Relaxed structures from a DFT study of Zn on Al's site at the Sb core of the 30° Shockley partial in AlSb (F-43m)

They can include metastable forms and reference structures, such as a clean host or a free molecule. Learned potentials proposed many of the starting structures, and made any amorphous part.

The defect in the dipole's cell (Al287Sb288Zn), relaxed in r2SCAN:
576
Lattice="23.3494 -21.4254 1.0394 22.1577 21.4254 -0.9375 0 0 17.4789" pbc="T T T"
Sb 13.61 10.248 -0.399
Al 16.151 11.129 -0.263
Al 31.293 11.146 -0.331
Sb 18.729 6.685 -0.212
Sb 26.309 6.67 -0.179
Al 21.257 7.564 -0.177
Al 28.824 7.557 -0.238
Sb 21.228 10.238 -0.192
Sb 28.79 10.229 -0.243
Al 23.753 11.124 -0.188
Sb 16.182 13.812 -0.235
Al 18.721 14.697 -0.159
Al 26.272 14.692 -0.183
Sb 23.87 3.107 -0.091
Al 18.797 4.012 -0.139
Al 26.384 3.998 -0.117
Sb 23.754 13.799 -0.149
Sb 18.792 17.375 -0.064
Sb 26.303 17.363 -0.099
Al 23.999 0.434 0.041
Al 16.576 0.457 0.041
Al 21.332 18.283 -0.04
Sb 14.128 -0.487 0.125
Al 14.135 -3.166 0.293
Al 29.271 -3.118 0.255
Sb 31.912 -7.56 0.423
Sb 34.464 -3.909 0.417
Al 11.684 -6.863 0.494
Al 34.444 -6.614 0.525
Sb 11.709 -4.238 0.503
Sb 9.134 -7.627 0.641
Al 6.642 -3.122 0.761
Al 37.024 -3.068 0.911
Sb 6.722 -0.459 0.96
Al 4.281 0.469 1.041
Sb 44.901 -0.462 1.169
Al 42.402 0.447 1.238
Sb 4.628 3.132 1.326
Sb 37.195 -0.408 1.374
Al 7.207 3.996 1.437
Sb 7.241 6.685 1.5
Al 37.58 4.08 1.618
Sb 37.622 6.741 1.658
Al 9.789 7.547 1.706
Sb 12.436 3.064 1.834
Sb 35.074 3.256 1.812
Al 32.587 7.622 1.805
Sb 32.568 10.281 1.83
Al 12.343 11.172 1.761
Sb 14.909 6.682 1.868
Sb 30.094 6.68 1.939
Sb 17.428 10.246 1.935
Al 27.531 11.121 1.949
Sb 10.403 -0.634 1.991
Al 14.955 4.001 1.952
Al 30.16 4.004 2.006
Sb 22.525 6.673 2.016
Al 17.443 7.567 1.959
Al 25.046 7.559 2.006
Sb 25.013 10.232 1.993
Al 19.961 11.13 1.99
Sb 19.978 13.808 2.029
Sb 27.525 13.791 1.983
Al 22.506 14.7 2.045
Sb 32.742 -0.453 2.12
Sb 20.074 3.116 2.069
Sb 27.653 3.108 2.071
Al 22.596 4 2.082
Sb 22.564 17.377 2.14
Al 25.09 18.288 2.112
Sb 25.302 -0.458 2.22
Al 12.8 0.421 2.233
Al 20.235 0.446 2.244
Al 27.813 0.435 2.182
Sb 17.729 -0.448 2.291
Sb 20.404 -18.298 2.397
Al 22.927 -17.393 2.36
Sb 22.997 -14.716 2.445
Al 22.992 -6.689 2.45
Sb 22.929 -4.014 2.375
Al 17.872 -3.121 2.402
Al 25.451 -3.129 2.382
Al 17.975 -13.805 2.508
Al 25.528 -13.828 2.457
Sb 17.979 -11.134 2.534
Sb 25.55 -11.148 2.486
Al 28.082 -10.261 2.533
Al 20.496 -10.248 2.485
Sb 20.471 -7.575 2.466
Sb 28.073 -7.582 2.502
Al 15.418 -6.702 2.548
Sb 15.372 -4.028 2.495
Sb 30.565 -4.011 2.481
Al 33.091 -3.077 2.534
Al 30.606 -6.689 2.583
Al 10.399 -3.238 2.599
Al 35.055 0.718 2.624
Sb 33.166 -11.179 2.691
Al 12.935 -10.285 2.674
Sb 12.919 -7.624 2.707
Sb 35.715 -7.555 2.741
Al 7.874 -6.73 2.837
Sb 7.885 -4.071 2.901
Al 38.264 -6.702 2.979
Zn 8.161 0.473 3.003
Sb 38.325 -4.021 3.071
Al 40.887 -3.144 3.167
Sb 3.092 -0.457 3.239
Al 0.6 0.455 3.303
Sb 41.152 -0.474 3.402
Al 38.654 0.4 3.512
Sb 8.51 3.049 3.587
Sb 38.805 3.101 3.753
Al 11.044 3.917 3.936
Sb 11.082 6.623 3.917
Al 36.368 7.612 3.863
Al 33.87 4.179 4.007
Sb 33.829 6.818 3.997
Al 13.608 7.559 4.029
Sb 13.614 10.254 3.971
Al 31.308 11.146 4.034
Al 28.832 7.57 4.128
Sb 28.797 10.242 4.124
Al 16.151 11.139 4.108
Sb 16.174 13.823 4.14
Sb 16.251 3.114 4.177
Sb 31.427 3.107 4.178
Al 18.785 4 4.235
Al 26.386 3.999 4.249
Sb 18.721 6.676 4.159
Sb 26.318 6.673 4.188
Al 21.251 7.56 4.194
Sb 21.229 10.237 4.177
Al 23.754 11.127 4.181
Sb 23.767 13.805 4.218
Al 18.713 14.7 4.216
Al 26.288 14.703 4.183
Al 31.522 0.41 4.331
Sb 23.874 3.11 4.275
Sb 18.774 17.378 4.318
Sb 26.348 17.379 4.267
Al 21.31 18.282 4.335
Sb 21.535 -0.453 4.417
Sb 29.02 -0.46 4.412
Al 16.398 0.449 4.443
Al 24.039 0.438 4.397
Sb 24.173 -18.291 4.54
Al 19.148 -17.399 4.597
Al 26.717 -17.397 4.554
Sb 26.788 -14.716 4.645
Al 21.737 -13.824 4.636
Sb 24.26 -7.58 4.644
Sb 19.149 -4.018 4.583
Sb 26.73 -4.022 4.59
Al 21.659 -3.125 4.551
Al 29.257 -3.123 4.632
Sb 13.872 -0.467 4.553
Sb 19.217 -14.72 4.676
Al 29.329 -13.826 4.713
Sb 21.753 -11.145 4.668
Sb 29.361 -11.141 4.731
Al 16.721 -10.253 4.73
Al 24.279 -10.257 4.666
Sb 16.697 -7.584 4.717
Al 19.208 -6.69 4.652
Al 26.789 -6.697 4.673
Al 14.09 -3.135 4.67
Sb 14.215 -11.159 4.827
Sb 31.917 -7.556 4.792
Sb 34.483 -3.907 4.781
Al 31.902 -10.252 4.851
Al 11.622 -6.684 4.871
Al 34.451 -6.613 4.891
Sb 11.581 -3.99 4.875
Sb 9.127 -7.613 5.004
Al 6.709 -3.116 5.135
Sb 6.986 -0.452 5.211
Al 35.114 0.717 5.24
Al 37.066 -3.101 5.26
Al 4.476 0.441 5.387
Sb 44.823 -0.461 5.563
Al 42.325 0.45 5.643
Sb 37.43 -0.475 5.722
Sb 4.654 3.123 5.683
Al 7.218 4.008 5.726
Sb 7.249 6.692 5.862
Al 37.607 4.082 5.956
Sb 37.631 6.742 6.027
Sb 35.117 3.233 6.137
Al 9.796 7.549 6.062
Al 12.343 11.175 6.131
Sb 12.391 3.052 6.209
Sb 14.896 6.664 6.242
Al 32.58 7.631 6.208
Sb 32.565 10.288 6.212
Al 14.934 3.978 6.33
Al 30.149 4.009 6.343
Sb 30.088 6.685 6.307
Al 17.434 7.557 6.329
Sb 17.425 10.238 6.301
Al 27.53 11.113 6.32
Sb 20.08 3.116 6.435
Sb 27.645 3.108 6.441
Sb 22.527 6.673 6.384
Al 25.048 7.557 6.372
Sb 25.011 10.23 6.362
Al 19.959 11.124 6.358
Sb 19.981 13.802 6.394
Sb 27.516 13.783 6.358
Al 22.509 14.698 6.41
Sb 32.96 -0.393 6.475
Al 22.601 3.999 6.45
Sb 22.57 17.375 6.498
Al 25.095 18.29 6.463
Sb 17.757 -0.454 6.59
Sb 25.27 -0.461 6.611
Al 20.256 0.446 6.576
Al 27.771 0.435 6.583
Al 22.914 -17.391 6.731
Sb 20.388 -18.296 6.772
Sb 22.992 -14.714 6.815
Al 25.522 -13.819 6.825
Sb 20.469 -7.574 6.842
Al 22.99 -6.691 6.824
Sb 15.376 -4.037 6.835
Sb 22.925 -4.017 6.752
Sb 30.59 -3.988 6.846
Al 17.876 -3.126 6.756
Al 25.445 -3.131 6.756
Al 12.653 0.432 6.794
Al 17.981 -13.802 6.875
Sb 17.98 -11.132 6.908
Sb 25.551 -11.14 6.854
Al 28.085 -10.252 6.905
Al 20.497 -10.248 6.858
Sb 28.083 -7.571 6.871
Al 15.424 -6.709 6.902
Al 33.122 -3.043 6.891
Al 12.935 -10.288 7.009
Sb 12.922 -7.628 6.999
Al 30.619 -6.672 6.95
Sb 33.169 -11.178 7.059
Sb 35.711 -7.552 7.114
Al 7.869 -6.759 7.215
Al 10.371 -3.271 7.182
Sb 7.861 -4.102 7.302
Al 38.258 -6.697 7.361
Sb 38.306 -4.015 7.47
Sb 3.12 -0.451 7.531
Al 7.969 0.474 7.535
Al 40.865 -3.134 7.551
Al 0.627 0.459 7.623
Sb 10.353 -0.654 7.802
Sb 41.057 -0.457 7.825
Al 38.551 0.474 7.971
Sb 8.455 3.105 7.954
Sb 38.787 3.148 8.138
Al 36.364 7.617 8.229
Al 11.046 3.918 8.322
Sb 11.062 6.622 8.289
Sb 13.61 10.249 8.34
Al 33.869 4.057 8.35
Sb 33.854 6.728 8.355
Al 13.599 7.552 8.398
Al 31.294 11.142 8.407
Sb 16.272 3.114 8.543
Sb 31.392 3.134 8.536
Sb 18.728 6.684 8.527
Al 28.824 7.556 8.501
Sb 21.228 10.239 8.547
Sb 28.79 10.228 8.495
Al 16.151 11.129 8.476
Sb 16.181 13.812 8.505
Al 31.607 0.471 8.618
Sb 23.87 3.107 8.648
Al 18.796 4.011 8.6
Al 26.384 3.997 8.622
Sb 26.309 6.67 8.56
Al 21.257 7.564 8.563
Al 23.753 11.125 8.551
Sb 23.755 13.801 8.59
Al 18.72 14.697 8.58
Al 26.274 14.692 8.555
Sb 26.3 17.367 8.639
Sb 29.099 -0.45 8.746
Sb 18.791 17.375 8.675
Al 21.33 18.283 8.699
Sb 21.488 -0.452 8.797
Al 23.999 0.434 8.779
Al 16.565 0.456 8.783
Sb 24.18 -18.289 8.899
Al 26.722 -17.392 8.902
Al 21.645 -3.124 8.922
Sb 14.109 -0.486 8.866
Al 19.147 -17.393 8.975
Sb 19.216 -14.715 9.049
Sb 26.789 -14.713 9.005
Al 21.736 -13.822 9.008
Sb 21.757 -11.144 9.038
Al 24.282 -10.255 9.037
Sb 24.267 -7.578 9.013
Al 19.195 -6.688 9.024
Al 26.796 -6.691 9.041
Sb 19.131 -4.014 8.955
Sb 26.742 -4.014 8.957
Al 14.138 -3.167 9.033
Al 29.271 -3.118 8.994
Al 29.331 -13.831 9.077
Sb 29.361 -11.145 9.101
Al 16.709 -10.254 9.1
Sb 16.68 -7.581 9.09
Sb 14.192 -11.138 9.195
Al 31.901 -10.256 9.219
Sb 31.912 -7.559 9.163
Al 11.684 -6.863 9.234
Sb 11.707 -4.234 9.238
Sb 34.464 -3.909 9.157
Al 34.444 -6.614 9.264
Sb 9.135 -7.63 9.376
Al 6.647 -3.146 9.504
Al 37.024 -3.067 9.65
Sb 6.698 -0.456 9.677
Al 4.248 0.482 9.786
Sb 44.896 -0.461 9.909
Al 42.398 0.448 9.978
Sb 37.195 -0.408 10.113
Sb 4.61 3.141 10.062
Al 7.183 4.007 10.134
Sb 7.238 6.689 10.239
Al 37.58 4.08 10.357
Sb 37.622 6.741 10.397
Al 9.79 7.545 10.442
Al 32.587 7.62 10.544
Al 12.342 11.17 10.501
Sb 12.436 3.073 10.564
Sb 35.073 3.256 10.552
Sb 14.908 6.681 10.607
Sb 32.568 10.279 10.568
Sb 10.431 -0.668 10.729
Al 14.963 4.002 10.691
Al 30.16 4.004 10.745
Sb 30.094 6.679 10.678
Al 17.444 7.567 10.699
Al 25.046 7.558 10.746
Sb 17.428 10.246 10.674
Sb 25.012 10.231 10.733
Al 19.961 11.129 10.73
Al 27.531 11.117 10.689
Sb 27.521 13.787 10.723
Sb 20.074 3.115 10.807
Sb 27.653 3.108 10.81
Al 22.596 3.999 10.821
Sb 22.525 6.673 10.756
Sb 19.977 13.807 10.769
Al 22.506 14.699 10.785
Sb 32.742 -0.453 10.86
Al 27.814 0.435 10.921
Sb 22.561 17.376 10.879
Al 25.086 18.283 10.852
Sb 25.303 -0.458 10.959
Sb 17.727 -0.449 11.028
Al 12.817 0.445 10.989
Al 20.234 0.446 10.982
Sb 20.403 -18.297 11.137
Al 22.925 -17.391 11.097
Sb 22.929 -4.015 11.114
Al 17.875 -3.123 11.141
Al 25.451 -3.129 11.121
Sb 22.995 -14.715 11.184
Al 17.975 -13.805 11.247
Al 25.525 -13.826 11.194
Sb 25.549 -11.147 11.225
Al 20.496 -10.249 11.224
Sb 20.472 -7.575 11.205
Sb 28.073 -7.581 11.243
Al 22.992 -6.689 11.189
Sb 15.375 -4.031 11.234
Sb 30.564 -4.011 11.221
Sb 17.979 -11.135 11.273
Al 28.081 -10.259 11.274
Al 15.42 -6.705 11.286
Al 30.606 -6.688 11.323
Al 33.091 -3.077 11.273
Sb 33.165 -11.181 11.431
Al 12.936 -10.287 11.412
Sb 12.921 -7.626 11.444
Al 10.399 -3.281 11.353
Al 35.055 0.718 11.364
Sb 35.714 -7.556 11.481
Al 7.875 -6.754 11.576
Sb 7.885 -4.091 11.64
Al 38.263 -6.703 11.719
Al 8.159 0.456 11.745
Sb 38.324 -4.022 11.811
Al 40.885 -3.145 11.906
Sb 3.078 -0.46 11.981
Al 0.588 0.458 12.044
Sb 41.149 -0.475 12.142
Al 38.652 0.4 12.252
Sb 8.5 3.082 12.31
Sb 38.804 3.101 12.493
Al 36.368 7.61 12.602
Al 11.078 3.907 12.687
Al 33.87 4.179 12.747
Sb 11.073 6.613 12.658
Sb 33.829 6.818 12.737
Sb 13.61 10.247 12.711
Al 13.606 7.55 12.77
Al 16.148 11.135 12.848
Al 31.31 11.14 12.773
Sb 16.253 3.113 12.918
Sb 31.426 3.107 12.918
Sb 18.722 6.676 12.899
Sb 26.318 6.673 12.927
Al 21.252 7.56 12.934
Al 28.832 7.569 12.867
Sb 21.229 10.237 12.916
Sb 28.797 10.24 12.863
Al 23.755 11.127 12.922
Sb 16.171 13.82 12.879
Al 26.289 14.699 12.926
Sb 23.874 3.109 13.015
Al 18.787 4 12.974
Al 26.386 3.999 12.989
Sb 23.767 13.805 12.958
Al 18.711 14.698 12.956
Sb 26.344 17.378 13.007
Al 24.04 0.438 13.135
Al 31.521 0.411 13.07
Sb 18.771 17.376 13.057
Al 21.308 18.28 13.075
Sb 21.537 -0.454 13.153
Sb 29.02 -0.46 13.152
Al 16.404 0.448 13.182
Sb 24.168 -18.29 13.28
Al 19.147 -17.399 13.337
Al 26.709 -17.389 13.296
Sb 19.15 -4.019 13.322
Sb 26.73 -4.021 13.329
Al 21.66 -3.125 13.29
Sb 13.877 -0.469 13.298
Sb 19.216 -14.719 13.416
Sb 26.784 -14.711 13.385
Al 21.735 -13.823 13.377
Sb 21.752 -11.145 13.408
Al 24.278 -10.257 13.406
Sb 24.259 -7.58 13.384
Al 19.209 -6.691 13.391
Al 26.788 -6.696 13.413
Al 14.095 -3.139 13.409
Al 29.256 -3.123 13.371
Al 29.326 -13.828 13.455
Sb 29.36 -11.143 13.472
Al 16.721 -10.255 13.469
Sb 16.698 -7.586 13.456
Sb 31.916 -7.558 13.532
Sb 34.483 -3.908 13.521
Sb 14.215 -11.16 13.565
Al 31.901 -10.254 13.591
Al 11.626 -6.693 13.612
Al 34.45 -6.614 13.631
Sb 11.588 -3.999 13.626
Sb 9.13 -7.619 13.746
Al 6.714 -3.154 13.874
Al 37.065 -3.101 14
Sb 6.979 -0.474 13.984
Al 35.114 0.717 13.98
Al 4.452 0.45 14.12
Sb 44.817 -0.462 14.303
Al 42.32 0.45 14.384
Sb 4.644 3.124 14.424
Sb 37.429 -0.475 14.462
Al 7.206 3.995 14.502
Sb 7.25 6.681 14.599
Al 37.606 4.082 14.696
Sb 37.631 6.743 14.767
Al 9.797 7.543 14.809
Sb 35.116 3.234 14.877
Al 32.58 7.631 14.948
Al 12.342 11.172 14.871
Sb 12.397 3.046 14.962
Sb 14.896 6.663 14.983
Sb 30.088 6.685 15.047
Sb 17.424 10.237 15.041
Sb 32.565 10.288 14.953
Al 14.94 3.977 15.072
Al 30.149 4.009 15.083
Sb 22.528 6.673 15.123
Al 17.434 7.557 15.069
Al 25.048 7.557 15.111
Sb 25.012 10.229 15.102
Al 19.959 11.123 15.098
Al 27.53 11.113 15.06
Sb 19.98 13.801 15.133
Sb 27.517 13.782 15.1
Sb 32.959 -0.393 15.214
Sb 20.081 3.116 15.175
Sb 27.644 3.109 15.18
Al 22.601 4 15.189
Al 22.508 14.697 15.15
Sb 22.569 17.374 15.237
Al 25.094 18.288 15.209
Sb 17.764 -0.455 15.328
Al 20.261 0.446 15.313
Al 27.77 0.435 15.323
Sb 25.27 -0.461 15.351
Sb 20.387 -18.296 15.512
Al 22.913 -17.39 15.474
Sb 22.924 -4.016 15.492
Al 17.877 -3.127 15.495
Al 25.445 -3.131 15.495
Al 12.659 0.423 15.542
Sb 22.99 -14.713 15.556
Al 17.981 -13.802 15.615
Al 25.52 -13.819 15.569
Sb 17.98 -11.132 15.648
Sb 25.55 -11.14 15.595
Al 28.085 -10.253 15.645
Al 20.497 -10.248 15.598
Sb 20.469 -7.574 15.582
Sb 28.083 -7.571 15.611
Al 15.425 -6.71 15.641
Al 22.989 -6.69 15.564
Sb 15.378 -4.038 15.575
Sb 30.59 -3.988 15.585
Al 33.122 -3.043 15.63
Al 12.936 -10.291 15.748
Sb 12.924 -7.632 15.74
Al 30.618 -6.673 15.69
Sb 33.167 -11.183 15.799
Sb 35.71 -7.554 15.853
Al 10.375 -3.271 15.929
Al 7.871 -6.762 15.955
Sb 7.865 -4.107 16.05
Al 38.257 -6.699 16.101
Sb 38.305 -4.016 16.209
Al 40.865 -3.135 16.29
Sb 3.122 -0.454 16.272
Al 7.991 0.466 16.316
Al 0.628 0.459 16.358
Sb 10.374 -0.661 16.553
Sb 41.056 -0.457 16.565
Al 38.55 0.474 16.711
Sb 8.461 3.1 16.711
Sb 38.786 3.148 16.878
Sb 11.063 6.619 17.033
Al 36.364 7.618 16.969
Al 11.052 3.914 17.076
Al 33.869 4.058 17.091
Sb 33.854 6.729 17.095
Al 13.599 7.552 17.14
Sb 16.275 3.115 17.285
Sb 31.392 3.134 17.276
Al 31.606 0.472 17.357
Sb 21.488 -0.452 17.538
Sb 29.098 -0.45 17.486
Sb 24.181 -18.29 17.639
Al 19.147 -17.393 17.716
Al 26.726 -17.396 17.66
Sb 26.791 -14.716 17.745
Al 21.736 -13.822 17.75
Sb 19.131 -4.013 17.695
Sb 26.741 -4.014 17.696
Al 21.645 -3.123 17.662
Sb 19.216 -14.715 17.789
Al 29.334 -13.838 17.821
Sb 21.757 -11.144 17.778
Sb 29.362 -11.15 17.838
Al 16.708 -10.253 17.84
Al 24.282 -10.255 17.778
Sb 16.68 -7.58 17.831
Sb 24.267 -7.578 17.753
Al 19.194 -6.687 17.764
Al 26.795 -6.691 17.78
Sb 14.192 -11.138 17.936
Al 31.9 -10.257 17.959
